{"compound": "B2 AuCd", "space_group": "Pm-3m", "system": "+2.4% biaxial strain in the (001) plane, other dimensions held", "method": "revPBE", "density of states within about 0.2 eV of the Fermi level [states/eV per atom]": 0.262, "mean Fermi velocity [10⁵ m/s]": 15.02, "energy relative to the unstrained cell [meV/atom]": 14.12, "mean in-plane stress, positive in tension [GPa]": 4.290}
{"compound": "Ge3Ni4Si", "space_group": "Pm", "system": "at the lattice parameters of Pt4SiGe3", "method": "DFT (PBE)", "density of states within about 0.2 eV of the Fermi level [states/eV per atom]": 0.429}
{"compound": "Ga3AlN3Sb", "space_group": "P3m1", "system": "+1% biaxial strain in the (0001) plane", "method": "DFT (LDA)", "remark": "doubtful", "density of states within about 0.2 eV of the Fermi level [states/eV per atom]": 0.128}
{"compound": "MoW", "space_group": "Amm2", "system": "+1.5% [010] uniaxial strain", "method": "DFT (r2SCAN)", "density of states within about 0.2 eV of the Fermi level [states/eV per atom]": 0.465}